Simulation summary

* TiNbMn4 (F-43m): MACE-MPA-0 (machine-learned potential) polycrystalline longitudinal sound velocity 5.625 km/s, polycrystalline transverse sound velocity 2.697 km/s, θ_D^el 384.2 K
* Sn4SeS3 (Pm), -2.4% biaxial strain in the (010) plane: N12 cell volume per atom 23.9 A^3/atom
* Ag5Nb (P4/mmm): MACE-MPA-0 (machine-learned potential) cell volume per atom 17.9 A^3/atom
* AlCu3Ni3Rh (R3m): DFT-PBEsol D(E) averaged from about 0.2 eV below to about 0.2 eV above E_F 0.802 states/eV per atom
* Al4Pd5Y (P4/mmm), +0.75% uniaxial strain along [100]: DFT-PBEsol (remark: doubtful) D(E) averaged from about 0.2 eV below to about 0.2 eV above E_F 0.393 states/eV per atom
* NiCo5MoTa (P4/mmm): PBEsol+DMFT highest long-lived on-site d-electron moment in the paramagnetic (PM) phase 0.225 μ_B, largest instantaneous d-shell magnetic moment 1.761 μ_B, quasiparticle mass enhancement 1.503
* PbSi2Ge3 (C2221): DFT-r2SCAN cell volume per atom 24.1 A^3/atom
* Al4MoNb3 (Pmm2): DFT-PBEsol D(E) averaged from about 0.4 eV below to about 0.4 eV above E_F 0.717 states/eV per atom, energy relative to the ordered I4mm structure -1.540 meV atom⁻¹
* W3Si5C8 (P3m1): DFT-r2SCAN E_form 0.11 eV atom⁻¹
* Ir4Sb4SeS3 (R3): DFT-r2SCAN cell volume per atom 19.1 A^3/atom
* Ni5Co (Cmmm): DFT-r2SCAN net spin moment 0.91 μ_B/atom
* Hf5Zr3N8 (P2/m), -0.75% biaxial strain in the (001) plane: DFT-PBEsol calculated energy band gap 0.00 eV